Relaxed structures from a DFT study of the ligand transfer F* + SiHCl(CH3)2 → Cl* + SiHF(CH3)2, which hands Cl to the added Al atom (originally bonded to 5 F) on α-AlF3(01-12) with one added AlF3 unit

They can include metastable forms and reference structures, such as a clean host or a free molecule. Learned potentials proposed many of the starting structures, and made any amorphous part.

A slab (Al49C2ClF147H7Si), relaxed in r2SCAN+rVV10 with the first 56 atoms held:
207
Lattice="13.872 0 0 0.5614 13.8607 0 0 0 30" pbc="T T F"
F 6.68 0.451 6
F 13.616 0.451 6.001
F 3.353 3.916 6
F 10.285 3.914 6.001
F 6.958 7.379 6.001
F 13.898 7.383 6
F 3.633 10.847 6
F 10.57 10.849 6
F 1.965 0.369 7.363
F 8.901 0.369 7.363
F 3.991 1.794 7.396
F 10.927 1.794 7.397
F 5.574 3.834 7.363
F 12.509 3.834 7.362
F 0.663 5.26 7.395
F 7.6 5.259 7.396
F 2.246 7.3 7.363
F 9.181 7.299 7.362
F 4.272 8.725 7.396
F 11.207 8.725 7.395
F 5.854 10.765 7.363
F 12.791 10.765 7.363
F 0.944 12.19 7.396
F 7.88 12.19 7.396
Al 0.153 0.141 7.579
Al 7.089 0.141 7.579
Al 3.762 3.606 7.579
Al 10.697 3.606 7.58
Al 0.434 7.072 7.579
Al 7.37 7.071 7.579
Al 4.042 10.536 7.579
Al 10.978 10.537 7.579
Al 3.605 0.18 7.966
Al 10.541 0.18 7.967
Al 0.277 3.646 7.966
Al 7.214 3.645 7.967
Al 3.886 7.111 7.966
Al 10.822 7.111 7.965
Al 0.559 10.576 7.966
Al 7.494 10.576 7.966
F 6.93 1.913 8.076
F 13.866 1.913 8.076
F 2.002 3.298 8.083
F 8.938 3.297 8.086
F 3.603 5.378 8.076
F 10.539 5.378 8.075
F 5.611 6.763 8.085
F 12.546 6.763 8.082
F 7.211 8.843 8.075
F 14.147 8.843 8.077
F 2.283 10.227 8.084
F 9.219 10.228 8.083
F 3.883 12.308 8.076
F 10.819 12.308 8.077
F 5.891 13.693 8.084
F 12.827 13.693 8.084
F 11.04 3.352 9.425
F 0.812 6.846 9.406
F 7.741 6.801 9.423
F 4.415 10.249 9.416
F 11.352 10.27 9.427
F 4.091 3.348 9.457
F 1.087 13.782 9.457
F 8.03 13.751 9.453
F 3.305 0.625 9.604
F 10.255 0.606 9.622
F 6.951 4.05 9.627
F 13.882 4.02 9.61
F 3.558 7.53 9.612
F 10.496 7.539 9.611
F 7.178 10.99 9.617
F 14.117 10.953 9.624
F 4.564 12.385 10.826
F 5.484 0.594 10.893
F 12.414 0.617 10.926
F 4.26 5.467 10.879
F 11.198 5.493 10.894
F 5.717 7.518 10.869
F 12.652 7.591 10.884
F 7.865 8.935 10.886
F 2.402 10.969 10.89
F 9.339 10.991 10.889
F 11.513 12.41 10.881
F 7.653 2.005 10.963
F 9.074 4.089 10.974
F 0.945 8.937 10.968
F 0.687 2.026 11.088
F 2.121 4.058 11.075
Al 0.529 7.216 11.127
Al 7.465 7.197 11.138
Al 4.155 10.656 11.129
Al 11.093 10.68 11.143
Al 0.287 0.257 11.216
Al 7.231 0.266 11.21
Al 3.904 3.724 11.21
Al 10.81 3.74 11.153
Al 3.765 0.258 11.302
Al 0.37 3.778 11.345
Al 4.002 7.19 11.342
Al 10.938 7.227 11.342
Al 10.698 0.282 11.362
Al 7.358 3.735 11.387
F 13.939 5.544 11.436
Al 0.687 10.667 11.378
Al 7.624 10.664 11.353
F 12.508 3.375 11.512
F 3.509 2.008 11.642
F 10.41 2.044 11.633
F 5.632 3.361 11.567
F 7.076 5.503 11.613
F 2.243 6.863 11.596
F 9.185 6.889 11.61
F 3.762 8.958 11.612
F 10.678 8.987 11.617
F 5.867 10.34 11.615
F 12.803 10.337 11.634
F 7.38 12.416 11.627
F 14.306 12.403 11.583
F 2.586 13.769 11.58
F 9.517 13.78 11.62
F 3.83 4.194 12.941
F 10.684 4.209 12.936
F 14.087 7.495 12.927
F 7.131 7.643 12.882
F 3.842 11.131 12.871
F 10.791 11.159 12.885
F 0.02 0.501 12.97
F 6.945 0.673 12.968
F 4.77 13.738 12.986
F 11.119 -0.001 13.073
F 7.705 3.543 13.129
F 0.378 3.929 13.109
F 4.386 6.923 13.058
F 11.322 6.966 13.061
F 7.997 10.341 13.074
F 1.062 10.425 13.119
F 2.196 0.642 14.243
F 9.112 0.648 14.34
F 4.32 2.05 14.302
F 8.138 12.473 14.336
F 11.252 2.176 14.392
F 2.326 7.492 14.352
F 9.273 7.605 14.352
F 4.494 9.039 14.385
F 11.457 9.098 14.403
F 2.217 3.425 14.487
F 7.849 5.618 14.547
Al 7.533 7.346 14.535
Al 4.236 10.775 14.514
Al 11.186 10.839 14.535
F 5.975 10.993 14.452
F 12.936 11.039 14.496
Al 10.918 3.888 14.622
Al 0.6 7.323 14.603
F 1.279 12.51 14.59
Al 3.923 0.338 14.709
Al 0.443 0.398 14.723
Al 7.383 0.357 14.687
F 13.923 2.134 14.68
Al 3.974 3.789 14.693
F 5.716 4.094 14.653
Al 10.846 0.418 14.885
Al 0.528 3.807 14.897
Al 4.093 7.278 14.878
Al 11.013 7.369 14.876
Al 7.762 10.78 14.897
Al 7.479 3.845 14.995
F 0.862 5.592 15.023
Al 0.83 10.788 14.982
F 5.64 0.051 15.104
F 7.167 2.07 15.113
F 9.3 3.527 15.133
F 12.62 4.135 15.141
F 3.728 5.507 15.102
F 10.69 5.576 15.084
F 5.897 7.014 15.103
F 12.808 7.05 15.108
F 2.637 10.453 15.143
F 9.562 10.484 15.112
F 4.114 12.453 15.114
F 12.615 0.08 15.156
F 0.515 8.969 15.159
F 7.426 8.982 15.165
F 11.051 12.477 15.153
F 7.813 0.019 16.443
F 1.07 0.827 16.407
F 3.499 0.839 16.376
F 3.59 3.26 16.412
F 3.757 7.729 16.449
F 10.534 0.877 16.468
F 10.697 7.766 16.464
F 7.48 11.204 16.492
F 1.041 3.374 16.58
F 7.333 4.191 16.624
F 0.543 11.098 16.591
Al 2.299 2.073 16.99
Si 7.756 0.02 18.149
H 6.232 12.602 18.08
H 5.343 0.487 18.228
H 7.749 2.478 18.197
H 9.39 1.822 18.344
H 9.239 12.779 18.476
C 6.556 13.532 18.548
C 8.351 1.684 18.644
Cl 2.386 2.002 19.062
H 6.436 13.43 19.629
H 8.286 1.785 19.731

A slab (Al49C2ClF147H7Si), relaxed in r2SCAN+rVV10 with the first 56 atoms held:
207
Lattice="13.872 0 0 0.5614 13.8607 0 0 0 30" pbc="T T F"
F 6.68 0.451 6
F 13.616 0.451 6.001
F 3.353 3.916 6
F 10.285 3.914 6.001
F 6.958 7.379 6.001
F 13.898 7.383 6
F 3.633 10.847 6
F 10.57 10.849 6
F 1.965 0.369 7.363
F 8.901 0.369 7.363
F 3.991 1.794 7.396
F 10.927 1.794 7.397
F 5.574 3.834 7.363
F 12.509 3.834 7.362
F 0.663 5.26 7.395
F 7.6 5.259 7.396
F 2.246 7.3 7.363
F 9.181 7.299 7.362
F 4.272 8.725 7.396
F 11.207 8.725 7.395
F 5.854 10.765 7.363
F 12.791 10.765 7.363
F 0.944 12.19 7.396
F 7.88 12.19 7.396
Al 0.153 0.141 7.579
Al 7.089 0.141 7.579
Al 3.762 3.606 7.579
Al 10.697 3.606 7.58
Al 0.434 7.072 7.579
Al 7.37 7.071 7.579
Al 4.042 10.536 7.579
Al 10.978 10.537 7.579
Al 3.605 0.18 7.966
Al 10.541 0.18 7.967
Al 0.277 3.646 7.966
Al 7.214 3.645 7.967
Al 3.886 7.111 7.966
Al 10.822 7.111 7.965
Al 0.559 10.576 7.966
Al 7.494 10.576 7.966
F 6.93 1.913 8.076
F 13.866 1.913 8.076
F 2.002 3.298 8.083
F 8.938 3.297 8.086
F 3.603 5.378 8.076
F 10.539 5.378 8.075
F 5.611 6.763 8.085
F 12.546 6.763 8.082
F 7.211 8.843 8.075
F 14.147 8.843 8.077
F 2.283 10.227 8.084
F 9.219 10.228 8.083
F 3.883 12.308 8.076
F 10.819 12.308 8.077
F 5.891 13.693 8.084
F 12.827 13.693 8.084
F 11.075 3.344 9.424
F 0.805 6.806 9.428
F 7.751 6.806 9.428
F 4.391 10.279 9.426
F 11.322 10.273 9.419
F 8.042 13.726 9.414
F 4.119 3.372 9.458
F 1.074 13.76 9.459
F 3.259 0.594 9.597
F 10.236 0.609 9.617
F 6.9 4.067 9.617
F 13.86 4.057 9.626
F 3.576 7.476 9.624
F 10.51 7.537 9.617
F 7.234 11.003 9.617
F 14.151 11.022 9.604
F 5.459 0.594 10.799
F 12.388 0.61 10.932
F 0.667 2.019 10.948
F 7.611 2.007 10.883
F 9.061 4.066 10.873
F 11.21 5.488 10.884
F 5.743 7.51 10.883
F 12.67 7.542 10.894
F 0.956 8.944 10.87
F 7.931 8.936 10.908
F 4.558 12.392 10.908
F 11.481 12.416 10.885
F 2.132 4.084 10.963
F 4.281 5.46 11.001
F 2.411 10.989 11.015
F 9.353 11.015 10.967
Al 7.197 0.27 11.124
Al 10.81 3.747 11.14
Al 0.553 7.21 11.148
Al 7.492 7.2 11.148
Al 11.095 10.674 11.142
Al 0.27 0.279 11.214
Al 3.879 3.724 11.221
Al 4.185 10.637 11.167
Al 3.741 0.275 11.291
Al 0.671 10.673 11.323
Al 10.669 0.288 11.354
Al 7.351 3.736 11.351
Al 0.409 3.753 11.377
Al 4.024 7.196 11.372
Al 10.956 7.215 11.352
Al 7.637 10.667 11.367
F 5.919 10.27 11.52
F 12.794 10.314 11.504
F 3.47 2.022 11.57
F 10.411 2.052 11.616
F 5.613 3.384 11.617
F 12.52 3.432 11.615
F 7.106 5.498 11.626
F 14.013 5.523 11.618
F 2.262 6.877 11.632
F 9.208 6.872 11.623
F 3.752 8.939 11.562
F 10.69 8.977 11.626
F 7.359 12.435 11.614
F 14.291 12.425 11.612
F 2.565 13.791 11.622
F 9.472 13.813 11.605
F 6.868 0.728 12.868
F 10.489 4.222 12.879
F 7.176 7.661 12.893
F 14.119 7.692 12.898
F 4.101 10.93 12.904
F 10.946 11.136 12.919
F 4.254 0.142 12.975
F 13.862 0.695 12.962
F 3.63 4.035 13.006
F 11.025 0.017 13.075
F 0.757 3.52 13.1
F 7.758 3.461 13.075
F 11.342 6.942 13.078
F 4.427 7.026 13.098
F 0.773 10.336 13.063
F 7.953 10.427 13.116
F 2.133 0.788 14.3
F 1.125 12.472 14.263
F 9.01 0.658 14.4
F 11.174 2.163 14.417
F 5.74 4.087 14.392
F 12.622 4.147 14.447
F 2.388 7.626 14.432
F 9.322 7.587 14.428
F 11.523 9.087 14.387
Al 7.269 0.405 14.517
Al 10.889 3.898 14.529
F 0.93 5.643 14.464
F 7.876 5.609 14.457
Al 7.576 7.348 14.544
Al 0.655 7.372 14.547
F 3.818 12.525 14.545
F 8.145 12.542 14.467
F 4.651 9.059 14.624
F 2.562 10.287 14.648
Al 11.208 10.81 14.596
F 5.998 11.128 14.626
Al 3.83 0.344 14.729
Al 0.394 0.396 14.69
F 4.243 2.067 14.684
Al 4.263 10.786 14.691
Al 4.001 3.854 14.753
Al 0.878 10.769 14.83
Al 10.784 0.417 14.899
Al 0.515 3.876 14.931
Al 7.468 3.851 14.9
Al 4.156 7.343 14.944
Al 11.091 7.342 14.9
F 3.799 5.584 15.04
Al 7.763 10.795 14.979
F 12.955 11.021 14.952
F 5.608 0.038 15.09
F 12.554 0.079 15.087
F 7.124 2.037 15.14
F 0.171 2.105 15.131
F 2.288 3.563 15.124
F 9.268 3.555 15.114
F 10.749 5.55 15.142
F 12.891 7.048 15.105
F 9.575 10.447 15.086
F 11.005 12.471 15.119
F 5.967 6.99 15.154
F 7.444 8.993 15.162
F 0.522 9.013 15.256
F 1.555 13.754 16.327
F 3.417 0.012 16.459
F 10.46 0.812 16.486
F 7.194 4.217 16.512
F 0.222 4.312 16.52
F 10.822 7.794 16.482
F 3.941 11.234 16.463
F 1.38 11.34 16.466
F 4.406 3.679 16.564
F 3.799 7.623 16.556
F 7.63 11.2 16.588
Al 2.749 12.536 16.957
H 5.38 5.678 17.744
H 2.411 5.624 17.78
Si 4.563 4.499 18.064
H 2.178 4.042 18.534
C 2.828 4.918 18.499
H 6.369 2.989 18.708
Cl 2.718 12.6 19.031
C 5.394 3.247 19.121
H 4.79 2.341 19.213
H 2.804 5.401 19.479
H 5.547 3.647 20.126
